- La₃SbO₇ (space group Cmcm, #63), (101) facet: r2SCAN meta-GGA surface energy 0.98 J/m²
- La₈V₇TcO₃₂ (space group P1, #1): HSE06 hybrid DFT volume 14.0 Å³ per atom
- La₂O₂Te (space group I4/mmm, #139): r2SCAN+rVV10 surface energy of the lowest termination of (001) 0.886 J/m²
- tetragonal BaO₂: r2SCAN meta-GGA bulk modulus 77 GPa [observed: bulk modulus = 105 GPa]
- Rb₂In₃ (space group I4/mmm, #139): r2SCAN meta-GGA net magnetic moment 0.00 μB per atom
- NbNi₂Ir (space group Cmcm, #63), (001) facet: r2SCAN meta-GGA (remark: on (001), next to Ir and Nb) barrier to splitting gaseous H2 in r2SCAN 0.01 eV
- rhombohedral Bi2Te3 (space group R-3m): HSE06 hybrid DFT calculated band gap 0.66 eV [observed: band gap = 0.13 eV (trigonal)]
- Sr₂FeIrO₆ (space group P-1, #2), (111) facet: r2SCAN meta-GGA surface energy 1.32 J/m²
- TaFePt2 (space group I4/mmm), (112) surface: r2SCAN meta-GGA surface energy 2.25 J/m²
- Sr₃Mg₂In₉ (space group Immm, #71), (123) facet: r2SCAN meta-GGA (remark: on (123), next to In and Sr) barrier to splitting adsorbed H2 in r2SCAN 0.57 eV, barrier to splitting gaseous H2 in r2SCAN 0.458 eV, energy of H2's fragments side by side in r2SCAN -0.03 eV, transition-state energy for splitting H2 in r2SCAN 0.46 eV
- stannite Cu₂ZnGeS₄, point defect Co_Cu: r2SCAN, against HSE06's band edges defect's donor level, below the conduction-band bottom 0.71 eV, defect's deepest level, from the nearer band edge 0.71 eV
- Hf₂N (space group P4₂/mnm, #136): r2SCAN meta-GGA elongation of the equilibrium shape 1.04, flatness of the equilibrium shape 1, share of the equilibrium shape on its main form of face 48 %, mean surface energy of the equilibrium shape 2.219 J/m², formation energy of a 5 nm particle -1.078 eV per atom, sphericity of the equilibrium shape 0.94
- Ag2ZrF7 (space group C2/c): HSE06 hybrid DFT calculated band gap 0.75 eV
- BiCu₈In₄Al₄Te₁₅ (space group P1, #1): HSEsol volume 28.2 Å³ per atom
- Ta₅Os (space group C2/m, #12), (20-1) facet: r2SCAN meta-GGA surface energy 2.79 J/m²
- ZnBe2Te3 (space group Cc): HSE06 hybrid DFT calculated least direct gap 3.15 eV